Computed values

When Tb2SnI2 (R-3m) is calculated with r2SCAN+rVV10, the average Bader charge of Tb is 1.64 e, the average Bader charge of Sn is -1.87 e and the average Bader charge of I is -0.70 e.
We ran r2SCAN+rVV10 on LaPtSb (P3m1) and found that its average Bader charge of La is 1.65 e, its average Bader charge of Pt is -1.27 e and its average Bader charge of Sb is -0.38 e.
When C15 EuIr2 is calculated with DFT-r2SCAN, the average Bader charge of Eu is 1.36 e and the average Bader charge of Ir is -0.68 e.
When Ca3Sc2TaN6 (C2/m) is calculated with DFT-r2SCAN, the average Bader charge of Ca is 1.42 e, the average Bader charge of Sc is 1.90 e, the average Bader charge of Ta is 2.55 e and the average Bader charge of N is -1.77 e.
We ran r2SCAN+rVV10 on TlGdS2 (R-3m) and found that its average Bader charge of Tl is 0.61 e, its average Bader charge of Gd is 1.92 e and its average Bader charge of S is -1.26 e.
When Sr6Bi2NS (Fm-3m) is calculated with r2SCAN+rVV10, the average Bader charge of Sr is 1.33 e, the average Bader charge of Bi is -2.17 e, the average Bader charge of N is -2.04 e and the average Bader charge of S is -1.59 e.
When Hf2PdPt3 (Pmc21) is calculated with DFT-r2SCAN, the average Bader charge of Hf is 1.90 e, the average Bader charge of Pd is -0.60 e and the average Bader charge of Pt is -1.07 e.
We ran r2SCAN+U on La4Co3CrO12 (P-1) and found that its average Bader charge of La is 2.15 e, its average Bader charge of Co is 1.56 e, its average Bader charge of Cr is 1.85 e and its average Bader charge of O is -1.26 e.
When Sc6MgPd5 (Immm) is calculated with DFT-r2SCAN, the average Bader charge of Sc is 1.52 e, the average Bader charge of Mg is 1.23 e and the average Bader charge of Pd is -2.08 e.
When Cs3Ca2PuCl9 (P-3m1) is calculated with r2SCAN+U, the average Bader charge of Cs is 0.89 e, the average Bader charge of Ca is 1.59 e, the average Bader charge of Pu is 1.58 e and the average Bader charge of Cl is -0.83 e.
When Ca2Ag4Al5 (Fmmm) is calculated with DFT-r2SCAN, the average Bader charge of Ca is 1.40 e, the average Bader charge of Ag is -1.41 e and the average Bader charge of Al is 0.57 e.
When Cs2Cu3PuCl12 (C2/m) is calculated with r2SCAN+U+rVV10, the average Bader charge of Cs is 0.92 e, the average Bader charge of Cu is 1.01 e, the average Bader charge of Pu is 2.26 e and the average Bader charge of Cl is -0.59 e.